First-principles data

gas-phase ion-pair formation e⁻ + SeMe(NEt2) → SeMe⁻ + NEt2⁺ (rearranged) + e⁻
functional: r2SCAN-D4//ωB97X-D3(BJ)
remark: not checked against measurements
minimum energy thermochemically required for the reaction at 0 K: 5.38 eV